Calculated properties

Q: What does HSE06 give for rhombohedral BaMgAgGa (R3m)?
A: The near-Fermi-level density of states (DOS, window half-width ≈ 0.4 eV) is 0.518 states/eV per atom.

Task: estimate the HSE06 result for Cr substituting for Ru in Ru2Al3 (I4/mmm) (1 in 10).
Answer: near-Fermi-level density of states (DOS, window half-width ≈ 0.4 eV) 0.196 states/eV per atom, spin polarisation of the electronic states near the Fermi level -8.02 %, cell spin magnetic moment 3.517 Bohr magnetons and maximum atom-resolved spin moment 3.401 Bohr magnetons

Q: What does HSE06 give for a neutral W-on-Ta antisite (site 3 of 3) in Ta5WAl2C4 (P-3m1) (48-atom cell)?
A: The near-Fermi-level density of states (DOS, window half-width ≈ 0.4 eV) is 0.270 states/eV per atom.

Q: What does r2SCAN give for a Ni-for-Pd substitution in monoclinic Pd2Cu2Sn (C2/m) (sublattice concentration 1/12)?
A: The near-Fermi-level density of states (DOS, window half-width ≈ 0.4 eV) is 0.371 states/eV per atom.

Q: What does HSE06 give for Cd substituting for Ir in IrO2 (P42/mnm) (1 in 8)?
A: The near-Fermi-level density of states (DOS, window half-width ≈ 0.4 eV) is 0.321 states/eV per atom.

Q: What does HSE03 give for tetragonal ScRhGa5 (P4/mmm)?
A: The near-Fermi-level density of states (DOS, window half-width ≈ 0.4 eV) is 0.256 states/eV per atom.

Task: estimate the r2SCAN result for an Al-for-Ni substitution in cubic Ni3Si (Pm-3m) (sublattice concentration 1/24).
Answer: near-Fermi-level density of states (DOS, window half-width ≈ 0.4 eV) 0.482 states/eV per atom

Q: What does rVV10 give for monoclinic Nb4WSe10 (Cm) (remark: doubtful: it relaxed to a cell whose proportions differ from the given one's by over 8%)?
A: The near-Fermi-level density of states (DOS, window half-width ≈ 0.4 eV) is 0.634 states/eV per atom.